| Formula | Symmetry | System | observed | Theory | Result |
|---|---|---|---|---|---|
| YTi2Ga4 | I4/mmm | - | - | r²SCAN | mass per unit volume 6.22 g cm⁻³; signed distance to the hull of all other phases (positive above) 24 meV atom⁻¹; cohesive energy 4.16 eV atom⁻¹; density of states at the Fermi level 0.51 per eV per atom |
| cuspidine-type Nd4Ga2O9 | - | - | - | r²SCAN | mass per unit volume 6.10 g cm⁻³; signed distance to the hull of all other phases (positive above) 14 meV atom⁻¹ |
| NiAs-type NiBi | P63/mmc | - | - | PBEsol | mass per unit volume 11.79 g cm⁻³; signed distance to the hull of all other phases (positive above) 4 meV atom⁻¹; density of states at the Fermi level 0.65 per eV per atom |
| Gd2Mo4O15 | P-1 | - | - | r²SCAN+U | mass per unit volume 4.88 g cm⁻³; signed distance to the hull of all other phases (positive above) 1 meV atom⁻¹ |
| In31TiTe16S32 | P1 | - | - | r²SCAN+rVV10 | mass per unit volume 4.49 g cm⁻³; signed distance to the hull of all other phases (positive above) 55 meV atom⁻¹; cohesive energy 3.45 eV atom⁻¹; density of states at the Fermi level 0.00 per eV per atom |
| Ni4SiP | Pnma | - | - | r²SCAN | mass per unit volume 7.40 g cm⁻³; signed distance to the hull of all other phases (positive above) 23 meV atom⁻¹; cohesive energy 4.95 eV atom⁻¹; density of states at the Fermi level 0.35 per eV per atom |
| Y12Co5Hg | Immm | - | - | r²SCAN | mass per unit volume 5.85 g cm⁻³; signed distance to the hull of all other phases (positive above) 2 meV atom⁻¹; cohesive energy 4.23 eV atom⁻¹; density of states at the Fermi level 0.73 per eV per atom |
| Ba5SrTa36O96 | C2 | - | - | r²SCAN | mass per unit volume 8.11 g cm⁻³; signed distance to the hull of all other phases (positive above) 8 meV atom⁻¹; cohesive energy 7.30 eV atom⁻¹ |
| Ti8CN7 | Fm-3m | - | - | r²SCAN | mass per unit volume 5.36 g cm⁻³; signed distance to the hull of all other phases (positive above) 1 meV atom⁻¹; cohesive energy 6.75 eV atom⁻¹; density of states at the Fermi level 0.38 per eV per atom |
| Sr16OsV7O32 | Pmmm | - | - | r²SCAN+U | mass per unit volume 5.48 g cm⁻³ |
| Mg32Pt16CuSn15 | Fmm2 | - | - | r²SCAN | mass per unit volume 7.69 g cm⁻³; signed distance to the hull of all other phases (positive above) 16 meV atom⁻¹; cohesive energy 3.70 eV atom⁻¹; density of states at the Fermi level 0.16 per eV per atom |
| Sr2MoO4 | Cmce | - | - | r²SCAN+U+rVV10 | mass per unit volume 5.55 g cm⁻³; signed distance to the hull of all other phases (positive above) -4 meV atom⁻¹ |
| double perovskite NaCa2IO6 | - | - | - | r²SCAN+rVV10 | mass per unit volume 4.35 g cm⁻³; signed distance to the hull of all other phases (positive above) -39 meV atom⁻¹; cohesive energy 4.47 eV atom⁻¹ |
| sillimanite (Al2SiO5) | - | - | density 3.24 g/cm³ (sillimanite, calculated from unit cell) | r²SCAN | mass per unit volume 3.24 g cm⁻³; signed distance to the hull of all other phases (positive above) -1 meV atom⁻¹; cohesive energy 6.46 eV atom⁻¹ |
| MgSc2Si2O8 | P21/c | - | - | r²SCAN | mass per unit volume 3.25 g cm⁻³; signed distance to the hull of all other phases (positive above) 29 meV atom⁻¹; cohesive energy 6.57 eV atom⁻¹ |
| B2 ScAg | Pm-3m | - | - | r²SCAN | mass per unit volume 6.37 g cm⁻³; signed distance to the hull of all other phases (positive above) -23 meV atom⁻¹; cohesive energy 3.71 eV atom⁻¹; density of states at the Fermi level 0.68 per eV per atom |
| Ca19In8N7 | Fm-3m | - | - | r²SCAN | mass per unit volume 3.74 g cm⁻³; signed distance to the hull of all other phases (positive above) -14 meV atom⁻¹; cohesive energy 3.56 eV atom⁻¹; density of states at the Fermi level 0.16 per eV per atom |
| Mn2FeTaO6 | R3 | - | - | r²SCAN+U | mass per unit volume 6.59 g cm⁻³; signed distance to the hull of all other phases (positive above) 29 meV atom⁻¹ |
| Y7Cu16CoO32 | P1 | - | - | r²SCAN+U | mass per unit volume 6.10 g cm⁻³; signed distance to the hull of all other phases (positive above) 28 meV atom⁻¹ |
| Sr5Ga6O14 | P21/c | - | - | r²SCAN | mass per unit volume 4.93 g cm⁻³; signed distance to the hull of all other phases (positive above) 4 meV atom⁻¹; cohesive energy 5.19 eV atom⁻¹ |
| antiperovskite La3SnC | - | - | - | r²SCAN | mass per unit volume 6.38 g cm⁻³; signed distance to the hull of all other phases (positive above) -25 meV atom⁻¹; cohesive energy 5.15 eV atom⁻¹; density of states at the Fermi level 0.48 per eV per atom |
| TlCa8Cr7F40 | P-1 | - | - | r²SCAN+U | mass per unit volume 3.39 g cm⁻³; signed distance to the hull of all other phases (positive above) 18 meV atom⁻¹ |
| NdScSn | I4/mmm | - | - | r²SCAN | mass per unit volume 6.02 g cm⁻³; signed distance to the hull of all other phases (positive above) -63 meV atom⁻¹; density of states at the Fermi level 0.51 per eV per atom |
| Tb5Pd2Bi | I4/mcm | - | - | r²SCAN | mass per unit volume 9.62 g cm⁻³; signed distance to the hull of all other phases (positive above) 7 meV atom⁻¹; density of states at the Fermi level 0.72 per eV per atom |
| Sc2Ir5AlB2 | P4/mbm | - | - | r²SCAN | mass per unit volume 13.79 g cm⁻³; signed distance to the hull of all other phases (positive above) -76 meV atom⁻¹; cohesive energy 6.95 eV atom⁻¹; density of states at the Fermi level 0.09 per eV per atom |
| Y3AsN2 | P63/mmc | no spin | - | r²SCAN | mass per unit volume 5.83 g cm⁻³; cohesive energy 5.84 eV atom⁻¹; density of states at the Fermi level 0.26 per eV per atom |
| Ti2Ta4Nb5 | P-1 | - | - | r²SCAN+rVV10 | mass per unit volume 10.96 g cm⁻³; signed distance to the hull of all other phases (positive above) 25 meV atom⁻¹; cohesive energy 6.98 eV atom⁻¹; density of states at the Fermi level 1.34 per eV per atom |
| Zr16H | P3m1 | no spin | - | r²SCAN | mass per unit volume 6.38 g cm⁻³; cohesive energy 5.50 eV atom⁻¹; density of states at the Fermi level 0.864 per eV per atom |
| Fe3Ni8 | C2/m | - | - | r²SCAN | mass per unit volume 8.85 g cm⁻³; signed distance to the hull of all other phases (positive above) 33 meV atom⁻¹; cohesive energy 4.75 eV atom⁻¹; density of states at the Fermi level 0.81 per eV per atom |
| V16AsSe15 | Cm | - | - | r²SCAN | mass per unit volume 5.88 g cm⁻³; signed distance to the hull of all other phases (positive above) 16 meV atom⁻¹; cohesive energy 4.63 eV atom⁻¹ |
| Ni3IrSi4 | P21/m | - | - | r²SCAN | mass per unit volume 7.93 g cm⁻³; signed distance to the hull of all other phases (positive above) 7 meV atom⁻¹; cohesive energy 5.52 eV atom⁻¹; density of states at the Fermi level 0.27 per eV per atom |
| C5H9O2N | P21/c | - | - | r²SCAN+rVV10 | mass per unit volume 1.48 g cm⁻³; signed distance to the hull of all other phases (positive above) 112 meV atom⁻¹; cohesive energy 4.51 eV atom⁻¹ |